Computed values

With PET-MAD-S 1.6 (machine-learned potential), we obtain for W substituting for Hf in Sc3HfPd4 (space group R-3m) (1 in 4) a substitution energy of 2.85 eV.